Simulation summary

When ordered InGaGeTe₀.₅Se₂.₅ (Amm2) is calculated with WC (remark: doubtful: it includes the strain energy of another functional's geometry), the excess enthalpy over a mechanical mixture of I4mm InGeGaTe₃ and I4mm InGeGaSe₃ is -4.637 meV per atom.